compound & symmetry & case & method & remark & result \\
\hline
WAs2 & Cmc21 & - & GGA-PBEsol & - & enthalpy of formation -0.05 eV atom⁻¹ \\
lanthanum yttrium tantalum oxide LaYTa2O8 & C2 & - & r²SCAN & - & crystal density 7.608 g/cm3; mean nearest-neighbor separation 1.977 Å; cell parameter a 7.119 Å; length of lattice vector b 11.21 Å; lattice parameter c 5.116 Å; β angle of the conventional unit cell 129.9 ° \\
indium aluminum antimonide In3AlSb4 & P3m1 & (11-20) surface, t_film = 6.8 Å & MS-B86bl & - & valence band maximum below the vacuum level 4.93 eV \\
cadmium mercury zinc selenide CdHgZn2Se4 & Pmm2 & neutral Zn vacancy (VZn), 32 atoms per supercell, pure elements as reference & r²SCAN & - & energy of formation 3.49 eV \\
Ti4RhCo & P4/mmm & - & GGA-PBEsol & - & c13 121.0 GPa; c33 241.0 GPa; c44 86.69 GPa; max. atomic spin moment m_s 0.245 μ_B; ν_VRH 0.296; longitudinal wave velocity of the polycrystalline aggregate 6.334 km/s \\
Sr-Mg-Cu compound SrMgCu10 & Pmmm & neutral native Cu interstitial (Cu_{i}), 24 atoms/cell & r2SCAN+SOC & - & density of electronic states g(E) within roughly 0.4 eV on either side of the Fermi level 0.324 states/eV per atom \\
Ta-W-Mo compound Ta3W2Mo4 & P-3m1 & neutral W vacancy (VW), 36 atoms/cell & r²SCAN & doubtful: the result may have an error that comes from the set-up or the analysis & average outward breathing displacement of the defect's nearest neighbours -0.007 Å \\
Ca2CuZn4Ge3 & C222 & Ga substituting for Ge (4-fold site), 1 in 9 & LDA & doubtful: it includes the strain energy of another functional's geometry & substitutional energy -0.07 eV \\
barium strontium tantalum oxide Ba3SrTa2O9 & P-3m1 & - & r²SCAN & - & enthalpy of formation -3.31 eV atom⁻¹ \\
GeSb2Sc2Te7 & P-3m1 & Br at the Te position (BrTe) (next to 3 Sc), 1 in every 21 substituted & LDA & doubtful: it includes the strain energy of another functional's geometry & substitutional energy -0.76 eV \\
TiTaMo2 & P4mm & neutral H interstitial, 32-atom cell & r2SCAN+D3(BJ) & - & density of electronic states g(E) within roughly 0.4 eV on either side of the Fermi level 0.910 states/eV per atom \\
copper aluminum telluride CuAlTe2 & - & neutral Al vacancy (VAl) in a sheet, 36 atoms/cell & r2SCAN+D3(BJ) & - & E_vac − E_F 4.89 eV \\